DFT results

According to rev-vdW-DF2, an adlayer of Al(CH3) on Ru(10-11) (0.93 nm² cell) has a work function at an adsorbate density of 9.7 nm⁻² of 4.75 eV, a mean Bader charge per adsorbate at 9.7 per nm² of 1.12 e, a work function at an adsorbate density of 10.8 nm⁻² of 4.80 eV and a mean Bader charge per adsorbate at 10.8 per nm² of 1.14 e.
At the r2SCAN+rVV10 level, F adsorbed on clean TiN(100), coverage 1.4 nm⁻² (surface unit cell of 0.71 nm²) shows a work function of 3.68 eV and a change in surface work function compared with the surface before modification of 0.88 eV.
According to DFT-r2SCAN, a free-standing 2.1 nm diameter [111] nanowire of Al (space group Fm-3m, No. 225) (151-atom repeat unit) (remark: this method missed its lab check on elements' work functions) has a work function of 4.15 eV.
According to RPBE on rescaled r2SCAN geometries, a free-standing 0.95 nm thick (110) film of Ir (space group Fm-3m, No. 225) (7 ML thick) (remark: this method missed its lab check on elements' work functions) has a work function of 4.88 eV.